Computed values

amorphous phase of In-Ga-Zn-O with 1:1:2 cation stoichiometry, O atom (bonded to 1 Ga and 2 Zn; 3.18 Å from the defect) at an O vacancy (charge 0; the missing O was bonded to 1 In, 1 Ga and 2 Zn; nearest metals Zn at 1.6 Å, In at 1.9 Å, Zn at 2.3 Å, Ga at 2.5 Å and Zn at 3.2 Å) | r2SCAN (remark: such values missed their lab check; a learned potential made the glass; it may ionize in a larger cell; includes a lasting rearrangement of the glass) | ¹⁷O quadrupole coupling constant (C_Q) 5.89 MHz | asymmetry parameter η of the electric field gradient tensor 0.04
amorphous InGaO_x (In/Ga = 3/1), O atom (bonded to 3 In and 1 Ga; 3.47 Å from the defect) at an O vacancy holding two H (charge +2; as one H on metal and a hydroxyl; the missing O was bonded to 1 In and 2 Ga; nearest metals In at 1.8 Å, Ga at 1.8 Å, Ga at 2.7 Å, Ga at 2.9 Å and Ga at 3.5 Å) | HSE06 on r²SCAN geometries (remark: such values missed their lab check; a learned potential made the glass) | ¹⁷O quadrupole coupling constant (C_Q) -2.61 MHz
amorphous phase of In-Ga-Zn-O with 1:3:2 cation stoichiometry, O atom (bonded to 1 In and 2 Ga; 3.07 Å from the defect) at interstitial H (charge +1; as a hydroxyl; nearest metals Ga at 2.4 Å, In at 2.7 Å, In at 2.7 Å, Ga at 3.0 Å and Zn at 3.3 Å) | LAK on r²SCAN geometries (remark: such values missed their lab check; a learned potential made the glass) | ¹⁷O quadrupole coupling constant (C_Q) 5.19 MHz
low-density a-InGaZnO₄ model with ρ = 5.53 g·cm⁻³, O atom (bonded to 1 In and 3 Ga at 1.88 to 2.62 Å), sample 7, generated by quenching, no defect introduced | HSE06 on r²SCAN geometries (remark: such values missed their lab check; a learned potential made the glass; the sign means little, as η is near 1) | ¹⁷O quadrupole coupling constant (C_Q) -3.75 MHz